First-principles data

When the (0001) facet of Ag6 Cr1 F12 [R-3] is calculated with r²SCAN, the surface energy is 0.23 J/m².
We ran r²SCAN on the (31-2) facet of Ga3 Hf2 Ni1 [Cm] (nonmagnetic calculation) and found that its surface energy is 1.71 J/m².
When the (110) facet of Ca1 Hg1 Te4 Zn2 [I-42m] is calculated with r²SCAN+rVV10, the surface energy is 0.36 J/m².
We ran r²SCAN on the (116) facet of chalcopyrite BeSnAs2 and found that its surface energy is 0.90 J/m².
When the (21-30) facet of Al2 B1 Fe6 [P-62m] is calculated with r²SCAN, the surface energy is 2.24 J/m².
We ran r²SCAN on the (115) surface of orthorhombic Mn2B [Fddd] and found that its surface energy is 2.79 J/m².
We ran r²SCAN on the (310) facet of Cs1 Hg8 [I4/mmm] (remark: perhaps lowered by a distortion) and found that its surface energy is 0.15 J/m².
We ran r²SCAN+rVV10 on the (012) facet of Cu1 K1 Se2 [Pmmm] and found that its surface energy is 0.38 J/m².
When the (1-10) facet of O6 Ti2 Zr1 [P1] is calculated with r²SCAN+U, the surface energy is 1.29 J/m².
When the (10-12) surface of NiAs-type TiAs [P63/mmc] is calculated with r²SCAN+rVV10, the surface energy is 1.65 J/m².
We ran r²SCAN+rVV10 on the (101) facet of defect chalcopyrite HgIn2Se4 and found that its surface energy is 0.51 J/m².
When the (108) surface of Ta3Nb2B6 [Amm2] is calculated with r²SCAN, the surface energy is 3.21 J/m².
We ran r²SCAN on the (131) surface of Ho6NiSe5 [C2/m] (no spin) and found that its surface energy is 0.77 J/m².
We ran r²SCAN on the (100) facet of Nb1 Ti2 Zn1 [F-43m] and found that its surface energy is 1.83 J/m².
We ran r²SCAN on the (112) facet of Mn1 Na2 S4 Sn1 [I-4] (remark: may be polar) and found that its surface energy is 0.58 J/m².
We ran r²SCAN+rVV10 on the (110) facet of Cs2 Se4 Te1 [C2/m] and found that its surface energy is 0.24 J/m².